DFT results

formula; symmetry; system; method; result
rhombohedral bismuth selenide; -; vanadium substitutional on Bi; r²SCAN+rVV10; "distance from the V atom to its nearest neighbour, Se (charge +1) 2.49 Å; displacement of the V atom from the lattice site (charge +1) 0.18 Å; distance from the V atom to its nearest neighbour, Se (charge 0) 2.59 Å; displacement of the V atom from the lattice site (charge 0) 0.28 Å; distance from the V atom to its nearest neighbour, Se (charge -1) 2.67 Å; displacement of the V atom from the lattice site (charge -1) 0.24 Å"
MgZnSe2; P-4m2, #115; vanadium substitutional on Mg, an ordered alloy; r²SCAN+rVV10; "distance from the V atom to its nearest neighbour, Se (charge +2) 2.39 Å; displacement of the V atom from the lattice site (charge +2) 0.01 Å; distance from the V atom to its nearest neighbour, Se (charge +1) 2.47 Å; displacement of the V atom from the lattice site (charge +1) 0.00 Å; distance from the V atom to its nearest neighbour, Se (charge 0) 2.55 Å; displacement of the V atom from the lattice site (charge 0) 0.14 Å"